Relaxed structures from a DFT study of interstitial Na at the 30° Shockley partial in Si (Fd-3m)

They can include metastable forms and reference structures, such as a clean host or a free molecule. Learned potentials proposed many of the starting structures, and made any amorphous part.

The defect in the perfect supercell (NaSi576, charge +1), relaxed in r2SCAN:
577
Lattice="20.0042 -18.8602 0 20.0042 18.8602 0 0 0 15.3993" pbc="T T T"
Si 20.003 -16.501 0.001
Si 22.225 -15.718 0.001
Si 15.558 -13.356 0
Si 22.221 -13.361 0.001
Si 17.78 -12.572 0
Si 24.443 -12.577 0.002
Si 11.114 -10.214 0
Si 17.778 -10.215 0
Si 24.427 -10.219 0.007
Si 13.336 -9.429 0
Si 20 -9.43 0
Si 26.643 -9.426 0.02
Si 13.336 -7.072 0
Si 20.001 -7.073 0
Si 26.657 -7.069 0.003
Si 8.892 -6.287 0
Si 15.558 -6.288 0
Si 22.222 -6.286 0.001
Si 28.876 -6.273 0.016
Si 8.891 -3.93 0
Si 15.559 -3.931 0
Si 22.224 -3.929 0
Si 28.886 -3.916 0.003
Si 35.57 -3.916 0.005
Si 4.447 -3.144 0
Si 11.114 -3.145 0
Si 17.781 -3.146 0
Si 24.446 -3.141 0.001
Si 31.104 -3.116 0.021
Si 4.444 -0.787 0
Si 11.114 -0.788 0
Si 17.783 -0.789 0
Si 24.448 -0.784 0
Si 31.113 -0.763 0.007
Si 37.788 -0.779 0.001
Si 0.003 0.002 0.001
Si 6.667 -0.004 0
Si 13.336 -0.005 0
Si 20.004 -0.002 0
Si 26.67 0.004 0.001
Si 33.341 0.008 0.002
Si 6.663 2.352 0.001
Si 13.338 2.352 0.001
Si 20.007 2.355 0
Si 26.672 2.361 0
Si 33.341 2.365 0.001
Si 8.887 3.133 0.001
Si 15.562 3.133 0.001
Si 22.229 3.143 0
Si 28.894 3.148 0
Si 35.564 3.148 0.001
Si 8.881 5.49 0.005
Si 15.57 5.489 0.004
Si 22.231 5.5 0
Si 28.895 5.505 0
Si 11.109 6.26 0.005
Si 17.79 6.281 0.001
Si 24.452 6.288 0
Si 31.118 6.289 0
Si 11.089 8.61 0.039
Si 17.797 8.638 0.004
Si 24.453 8.645 0
Si 20.016 9.431 0.002
Si 26.675 9.432 0
Si 13.361 11.822 0.039
Si 20.009 11.788 0.001
Si 26.674 11.789 0
Si 15.583 12.587 0.006
Si 22.232 12.575 0
Si 22.229 14.931 0
Si 17.789 15.724 0.001
Si 13.406 9.38 0.119
Si 18.892 -15.716 1.926
Si 18.89 -13.359 1.925
Si 25.555 -13.363 1.927
Si 14.447 -12.571 1.925
Si 21.112 -12.574 1.926
Si 14.446 -10.214 1.925
Si 21.105 -10.217 1.927
Si 27.771 -10.222 1.932
Si 10.003 -9.429 1.924
Si 16.668 -9.43 1.925
Si 23.324 -9.429 1.931
Si 29.99 -9.428 1.945
Si 10.003 -7.072 1.925
Si 16.669 -7.073 1.925
Si 23.331 -7.072 1.927
Si 30.003 -7.07 1.928
Si 12.225 -6.287 1.925
Si 18.891 -6.288 1.925
Si 25.552 -6.284 1.93
Si 32.222 -6.272 1.945
Si 5.558 -3.929 1.925
Si 12.225 -3.93 1.925
Si 18.892 -3.931 1.924
Si 25.557 -3.926 1.926
Si 32.23 -3.915 1.932
Si 7.78 -3.145 1.925
Si 14.448 -3.146 1.925
Si 21.114 -3.144 1.925
Si 27.778 -3.135 1.93
Si 34.454 -3.135 1.929
Si 1.112 -0.785 1.926
Si 7.779 -0.788 1.925
Si 14.448 -0.789 1.925
Si 21.116 -0.787 1.925
Si 27.78 -0.778 1.927
Si 34.453 -0.778 1.927
Si 3.335 -0.001 1.925
Si 10.002 -0.004 1.925
Si 16.672 -0.006 1.925
Si 23.337 0.001 1.925
Si 30.001 0.013 1.931
Si 36.676 0.004 1.926
Si 3.332 2.356 1.926
Si 10.001 2.352 1.926
Si 16.675 2.35 1.926
Si 23.34 2.358 1.925
Si 30.005 2.368 1.927
Si 36.674 2.361 1.926
Si 5.555 3.14 1.926
Si 12.226 3.132 1.927
Si 18.896 3.139 1.925
Si 25.561 3.145 1.925
Si 32.229 3.148 1.926
Si 12.225 5.489 1.933
Si 18.9 5.497 1.927
Si 25.563 5.502 1.925
Si 32.229 5.505 1.925
Si 7.773 6.281 1.929
Si 14.456 6.253 1.936
Si 21.121 6.286 1.925
Si 27.784 6.29 1.925
Si 21.124 8.643 1.926
Si 27.785 8.646 1.924
Si 16.705 9.434 1.936
Si 23.345 9.431 1.925
Si 16.682 11.792 1.933
Si 23.342 11.788 1.925
Si 18.904 12.577 1.927
Si 25.564 12.574 1.925
Si 18.897 14.934 1.926
Si 21.119 15.719 1.925
Si 14.505 8.604 2.011
Si 15.557 -13.357 3.85
Si 11.113 -10.214 3.85
Si 13.335 -9.429 3.85
Si 13.336 -7.072 3.85
Si 8.893 -6.287 3.85
Si 15.558 -6.288 3.85
Si 8.892 -3.93 3.85
Si 15.559 -3.931 3.849
Si 4.448 -3.143 3.85
Si 11.114 -3.146 3.85
Si 17.782 -3.147 3.849
Si 11.114 -0.789 3.85
Si 17.784 -0.791 3.849
Si 6.668 -0.002 3.85
Si 20.005 -0.002 3.85
Si 20.008 2.355 3.85
Si 22.229 3.143 3.85
Si 22.231 5.5 3.85
Si 24.453 6.288 3.85
Si 31.117 6.29 3.85
Si 24.456 8.645 3.849
Si 26.676 9.432 3.849
Si 26.675 11.789 3.849
Si 20.003 -16.502 3.85
Si 22.226 -15.717 3.85
Si 22.223 -13.361 3.85
Si 17.779 -12.573 3.85
Si 24.445 -12.575 3.851
Si 17.776 -10.216 3.851
Si 24.441 -10.218 3.852
Si 19.997 -9.43 3.852
Si 26.662 -9.429 3.854
Si 20 -7.073 3.85
Si 26.668 -7.072 3.85
Si 22.222 -6.286 3.851
Si 28.89 -6.283 3.853
Si 22.224 -3.929 3.85
Si 28.893 -3.925 3.85
Si 35.566 -3.924 3.852
Si 24.446 -3.141 3.851
Si 31.113 -3.134 3.854
Si 4.446 -0.786 3.85
Si 24.448 -0.784 3.85
Si 31.116 -0.777 3.852
Si 37.787 -0.783 3.85
Si 0.001 0.001 3.85
Si 13.337 -0.006 3.85
Si 26.669 0.004 3.851
Si 33.34 0.005 3.851
Si 13.339 2.35 3.852
Si 6.667 2.355 3.85
Si 26.672 2.361 3.85
Si 33.34 2.362 3.85
Si 8.89 3.139 3.85
Si 15.564 3.128 3.854
Si 35.563 3.146 3.85
Si 28.893 3.15 3.852
Si 8.888 5.496 3.852
Si 15.57 5.483 3.86
Si 28.895 5.506 3.85
Si 11.111 6.28 3.853
Si 17.789 6.282 3.851
Si 11.111 8.637 3.857
Si 17.803 8.64 3.86
Si 13.331 9.434 3.871
Si 20.02 9.431 3.854
Si 13.342 11.792 3.857
Si 20.013 11.788 3.852
Si 15.564 12.579 3.853
Si 22.234 12.575 3.85
Si 22.23 14.932 3.85
Si 17.785 15.72 3.85
Si 18.892 -15.716 5.775
Si 18.89 -13.359 5.775
Si 25.557 -13.362 5.775
Si 14.446 -12.572 5.775
Si 21.112 -12.574 5.775
Si 14.444 -10.215 5.775
Si 21.109 -10.217 5.775
Si 27.778 -10.219 5.774
Si 10.003 -9.429 5.775
Si 16.666 -9.43 5.775
Si 23.33 -9.43 5.775
Si 30 -9.429 5.775
Si 10.003 -7.072 5.775
Si 16.668 -7.073 5.775
Si 23.334 -7.073 5.775
Si 30.005 -7.071 5.775
Si 12.225 -6.287 5.775
Si 18.89 -6.287 5.775
Si 25.556 -6.285 5.775
Si 32.226 -6.281 5.775
Si 5.559 -3.929 5.775
Si 12.225 -3.931 5.775
Si 18.892 -3.931 5.775
Si 25.558 -3.927 5.775
Si 32.23 -3.923 5.775
Si 7.781 -3.144 5.775
Si 14.448 -3.147 5.775
Si 21.113 -3.143 5.775
Si 27.78 -3.14 5.775
Si 34.452 -3.138 5.775
Si 1.112 -0.785 5.775
Si 7.78 -0.787 5.775
Si 14.449 -0.791 5.774
Si 21.115 -0.787 5.775
Si 27.782 -0.782 5.775
Si 34.452 -0.781 5.775
Si 3.335 0 5.775
Si 10.002 -0.003 5.775
Si 16.673 -0.01 5.775
Si 23.337 0.001 5.775
Si 30.003 0.007 5.775
Si 36.675 0.003 5.775
Si 16.678 2.344 5.775
Si 3.333 2.357 5.775
Si 10.002 2.354 5.775
Si 23.34 2.358 5.775
Si 30.005 2.364 5.775
Si 36.674 2.36 5.775
Si 5.556 3.142 5.775
Si 12.225 3.137 5.775
Si 18.897 3.138 5.775
Si 25.561 3.146 5.775
Si 32.228 3.147 5.775
Si 12.226 5.494 5.775
Si 18.901 5.496 5.775
Si 25.563 5.503 5.775
Si 32.228 5.504 5.775
Si 7.776 6.284 5.775
Si 14.449 6.279 5.775
Si 21.122 6.285 5.775
Si 27.784 6.291 5.775
Si 14.457 8.638 5.774
Si 21.131 8.642 5.775
Si 27.785 8.647 5.775
Si 16.678 9.432 5.774
Si 23.349 9.431 5.775
Si 16.678 11.789 5.775
Si 23.344 11.788 5.775
Si 18.9 12.576 5.775
Si 25.565 12.575 5.775
Si 18.896 14.933 5.775
Si 21.119 15.718 5.775
Si 20.003 -16.502 7.699
Si 22.226 -15.717 7.699
Si 15.557 -13.357 7.699
Si 22.223 -13.361 7.699
Si 17.779 -12.573 7.699
Si 24.445 -12.575 7.698
Si 11.113 -10.214 7.7
Si 17.776 -10.216 7.699
Si 24.441 -10.218 7.698
Si 13.335 -9.429 7.7
Si 19.997 -9.43 7.698
Si 26.662 -9.429 7.695
Si 13.336 -7.072 7.7
Si 20 -7.073 7.699
Si 26.668 -7.072 7.699
Si 8.893 -6.287 7.7
Si 15.558 -6.288 7.7
Si 22.222 -6.286 7.698
Si 28.89 -6.283 7.697
Si 8.892 -3.93 7.7
Si 15.559 -3.931 7.7
Si 22.224 -3.929 7.699
Si 28.893 -3.925 7.699
Si 35.566 -3.924 7.698
Si 4.448 -3.143 7.699
Si 11.114 -3.146 7.7
Si 17.782 -3.147 7.7
Si 24.446 -3.141 7.698
Si 31.113 -3.134 7.695
Si 4.446 -0.786 7.699
Si 11.114 -0.789 7.699
Si 17.784 -0.791 7.7
Si 24.448 -0.784 7.699
Si 31.116 -0.777 7.698
Si 37.787 -0.783 7.699
Si 0.001 0.001 7.699
Si 6.668 -0.002 7.699
Si 13.337 -0.007 7.699
Si 20.005 -0.002 7.7
Si 26.669 0.004 7.698
Si 33.34 0.005 7.698
Si 13.339 2.35 7.697
Si 6.667 2.355 7.699
Si 20.008 2.355 7.7
Si 26.672 2.361 7.699
Si 33.34 2.362 7.699
Si 8.89 3.139 7.699
Si 15.564 3.128 7.696
Si 22.229 3.143 7.7
Si 35.563 3.146 7.699
Si 28.893 3.15 7.698
Si 8.888 5.496 7.698
Si 15.57 5.483 7.689
Si 22.232 5.5 7.7
Si 28.895 5.506 7.699
Si 11.111 6.28 7.696
Si 17.789 6.282 7.698
Si 24.453 6.288 7.7
Si 31.117 6.29 7.699
Si 11.111 8.637 7.692
Si 17.803 8.64 7.689
Si 24.456 8.645 7.7
Si 13.331 9.434 7.678
Si 20.02 9.431 7.696
Si 26.676 9.432 7.7
Si 13.342 11.792 7.692
Si 20.013 11.788 7.697
Si 26.675 11.789 7.7
Si 15.564 12.579 7.696
Si 22.234 12.575 7.699
Si 22.23 14.932 7.699
Si 17.785 15.72 7.699
Si 14.505 8.604 9.538
Si 18.892 -15.716 9.624
Si 18.89 -13.359 9.624
Si 25.555 -13.363 9.623
Si 14.447 -12.571 9.624
Si 21.112 -12.574 9.623
Si 14.446 -10.214 9.624
Si 21.105 -10.217 9.622
Si 27.771 -10.222 9.618
Si 10.003 -9.429 9.625
Si 16.668 -9.43 9.624
Si 23.324 -9.429 9.618
Si 29.99 -9.428 9.604
Si 10.003 -7.072 9.625
Si 16.669 -7.073 9.624
Si 23.331 -7.072 9.623
Si 30.003 -7.07 9.621
Si 12.225 -6.287 9.625
Si 18.891 -6.288 9.624
Si 25.551 -6.284 9.62
Si 32.222 -6.272 9.604
Si 5.558 -3.929 9.624
Si 12.225 -3.93 9.625
Si 18.892 -3.931 9.625
Si 25.556 -3.926 9.623
Si 32.23 -3.915 9.617
Si 7.78 -3.145 9.624
Si 14.448 -3.146 9.625
Si 21.114 -3.144 9.624
Si 27.777 -3.135 9.62
Si 34.454 -3.135 9.621
Si 1.112 -0.785 9.624
Si 7.779 -0.788 9.624
Si 14.448 -0.789 9.624
Si 21.116 -0.787 9.625
Si 27.78 -0.778 9.623
Si 34.453 -0.778 9.623
Si 3.335 -0.001 9.624
Si 10.002 -0.004 9.624
Si 16.672 -0.006 9.624
Si 23.337 0.001 9.624
Si 30.001 0.013 9.618
Si 36.676 0.004 9.623
Si 3.332 2.356 9.624
Si 10.001 2.352 9.623
Si 16.675 2.35 9.623
Si 23.34 2.358 9.625
Si 30.005 2.368 9.622
Si 36.674 2.361 9.624
Si 5.555 3.14 9.623
Si 12.226 3.132 9.622
Si 18.896 3.139 9.624
Si 25.561 3.146 9.624
Si 32.229 3.148 9.624
Si 12.225 5.488 9.616
Si 18.9 5.497 9.623
Si 25.563 5.502 9.625
Si 32.229 5.505 9.624
Si 7.773 6.281 9.621
Si 14.456 6.253 9.614
Si 21.121 6.286 9.624
Si 27.784 6.29 9.625
Si 21.124 8.643 9.623
Si 27.786 8.646 9.625
Si 16.705 9.434 9.614
Si 23.345 9.431 9.624
Si 16.682 11.791 9.616
Si 23.342 11.788 9.624
Si 18.904 12.576 9.622
Si 25.564 12.574 9.625
Si 18.897 14.934 9.623
Si 21.119 15.718 9.624
Si 13.407 9.38 11.43
Si 20.003 -16.501 11.549
Si 22.225 -15.718 11.549
Si 15.558 -13.356 11.549
Si 22.221 -13.361 11.548
Si 17.78 -12.572 11.549
Si 24.443 -12.577 11.547
Si 11.114 -10.214 11.55
Si 17.778 -10.215 11.549
Si 24.427 -10.219 11.543
Si 13.336 -9.429 11.55
Si 20 -9.43 11.549
Si 26.642 -9.426 11.529
Si 13.336 -7.072 11.549
Si 20.001 -7.073 11.549
Si 26.657 -7.068 11.547
Si 8.892 -6.287 11.55
Si 15.558 -6.287 11.549
Si 22.222 -6.286 11.549
Si 28.876 -6.273 11.533
Si 8.891 -3.93 11.549
Si 15.559 -3.931 11.549
Si 22.224 -3.929 11.549
Si 28.886 -3.916 11.547
Si 35.57 -3.916 11.544
Si 4.447 -3.144 11.549
Si 11.114 -3.145 11.549
Si 17.781 -3.146 11.549
Si 24.446 -3.141 11.549
Si 31.104 -3.116 11.529
Si 4.444 -0.788 11.549
Si 11.114 -0.788 11.549
Si 17.783 -0.789 11.549
Si 24.448 -0.784 11.549
Si 31.113 -0.763 11.543
Si 37.788 -0.779 11.548
Si 0.003 0.002 11.549
Si 6.667 -0.004 11.549
Si 13.336 -0.005 11.549
Si 20.005 -0.002 11.549
Si 26.67 0.004 11.549
Si 33.341 0.008 11.547
Si 6.664 2.352 11.548
Si 13.338 2.353 11.549
Si 20.007 2.355 11.549
Si 26.672 2.361 11.549
Si 33.341 2.365 11.549
Si 8.887 3.133 11.549
Si 15.563 3.132 11.548
Si 22.229 3.143 11.549
Si 28.894 3.148 11.549
Si 35.564 3.148 11.549
Si 8.881 5.49 11.544
Si 15.57 5.489 11.546
Si 22.231 5.5 11.549
Si 28.895 5.505 11.549
Si 11.109 6.259 11.544
Si 17.79 6.281 11.548
Si 24.452 6.288 11.549
Si 31.118 6.289 11.549
Si 11.09 8.61 11.51
Si 17.797 8.638 11.546
Si 24.453 8.645 11.55
Si 20.016 9.431 11.548
Si 26.675 9.432 11.55
Si 13.361 11.821 11.51
Si 20.009 11.788 11.549
Si 26.674 11.789 11.55
Si 15.583 12.587 11.544
Si 22.232 12.574 11.549
Si 22.229 14.931 11.549
Si 17.789 15.724 11.549
Si 18.895 -15.713 13.474
Si 18.891 -13.357 13.474
Si 25.543 -13.375 13.474
Si 14.447 -12.572 13.474
Si 21.114 -12.573 13.474
Si 27.674 -10.255 13.474
Si 14.446 -10.215 13.474
Si 21.109 -10.216 13.474
Si 29.864 -9.48 13.474
Si 10.003 -9.429 13.474
Si 16.668 -9.43 13.474
Si 23.33 -9.429 13.474
Si 10.003 -7.072 13.474
Si 16.669 -7.073 13.474
Si 23.331 -7.072 13.474
Si 29.958 -7.038 13.474
Si 12.225 -6.287 13.474
Si 18.891 -6.288 13.474
Si 25.552 -6.283 13.474
Si 32.229 -6.136 13.474
Si 5.558 -3.929 13.474
Si 12.225 -3.93 13.474
Si 18.892 -3.931 13.474
Si 25.556 -3.925 13.474
Si 32.229 -3.812 13.474
Si 7.78 -3.145 13.474
Si 14.448 -3.146 13.474
Si 21.114 -3.144 13.474
Si 27.777 -3.136 13.474
Si 34.476 -3.117 13.474
Si 1.11 -0.787 13.474
Si 7.779 -0.788 13.474
Si 14.448 -0.789 13.474
Si 21.116 -0.786 13.474
Si 27.781 -0.779 13.474
Si 34.459 -0.763 13.474
Si 3.332 -0.004 13.474
Si 10.002 -0.004 13.474
Si 16.671 -0.005 13.474
Si 23.337 0.001 13.474
Si 30.002 0.009 13.474
Si 36.683 0.012 13.474
Si 3.327 2.352 13.474
Si 10.001 2.353 13.474
Si 16.674 2.352 13.474
Si 23.34 2.358 13.474
Si 30.006 2.365 13.474
Si 36.677 2.367 13.474
Si 5.55 3.131 13.474
Si 12.225 3.135 13.474
Si 18.896 3.14 13.474
Si 25.561 3.146 13.474
Si 32.229 3.147 13.474
Si 12.225 5.493 13.474
Si 18.899 5.497 13.474
Si 25.563 5.503 13.474
Si 32.229 5.504 13.474
Si 7.763 6.254 13.474
Si 14.455 6.26 13.474
Si 21.12 6.286 13.474
Si 27.784 6.29 13.474
Si 14.495 8.611 13.474
Si 21.122 8.643 13.474
Si 27.785 8.646 13.474
Si 16.698 9.432 13.474
Si 23.343 9.431 13.474
Na 12.222 10.218 13.474
Si 16.678 11.79 13.474
Si 23.341 11.788 13.474
Si 18.9 12.576 13.474
Si 25.564 12.574 13.474
Si 18.895 14.933 13.474
Si 21.118 15.717 13.474
